First-principles data

α-cristobalite SiO₂(101) with a single-silanol density of 4.9 nm⁻², band of the O-H stretch of OH bonded to Hf and Si (one mode per cell) at the reacting site after the step Hf-O-H* + SiCl4 → Hf-O-SiCl3* + HCl (earlier: HfCl4 binds at O-H and loses Cl as HCl, then H2O replaces the grafted group's Cl with OH, releasing HCl (three times)), 1.6 nm² cell by PBEsol (remark: not checked against measurements; a dipole slope is far from the other methods'; the product may have lower forms) → IR intensity per cell with the field normal to the surface 20 km/mol
otherwise H-covered Si(111), band of the Si-P stretch of PH2 bonded to Si (mixed with the motion of the slab's own bonds; one mode per cell) at the reacting site after the step PH3(g) → PH2* + H* (at two neighbouring top atoms (bare Si and bare Si)), 1.2 nm² cell by PBEsol (remark: not checked against measurements; the product may have lower forms; rough, from few k-points) → sum of the two in-plane components of the infrared intensity per cell 0.0 km/mol